Calculated properties

crystal & symmetry & case & theory & remark & equilibrium activation energy for diffusion by the Ir vacancy mechanism, relative to its most stable site (Ir-rich limit) [eV] & activation energy for Ir-vacancy-mediated diffusion at equilibrium under O-rich conditions, referenced to the most stable site [eV] \\
\hline
IrO2 & #136 & Sc impurity, rich limits from the elemental reference phases or the onset of spontaneous vacancy formation, neglecting secondary compound phases & PBEsol on r2SCAN geometries & the same calculation in r2SCAN missed its lab check & 7.58 & 4.92 \\